AlAs4GaInV (space group Pm) (uniaxial strain ∥ [100]: +2.4%) was studied in DFT (r2SCAN), where its lattice constant a equals 7.197 Å, its lattice constant b equals 4.075 Å, its lattice constant c equals 7.136 Å, its density equals 4.738 g/cm³, its mean distance to the nearest neighbour equals 2.489 Å and its shortest distance from As to its first shell of neighbours equals 2.447 Å.